transition-state theory with Eckart tunneling on ωB97M-V//ωB97X-D3(BJ) run on the gas-phase ligand exchange IrCl(CO)3 + SiH3N(CH3)2 → Ir(N(CH3)2)(CO)3 + SiH3Cl (remark: not checked against measurements) finished: log10(k∞/k_coll) at 100 °C = -13.3, log10(k∞/k_coll) at 200 °C = -11.9, log10(k∞/k_coll) at 300 °C = -11.0, log10(k∞/k_coll) at 400 °C = -10.3